Task: estimate the HSE06 hybrid DFT result for double perovskite Ba2O6SbY (Fm-3m, No. 225).
Answer: magnetic moment 0.0 μB per atom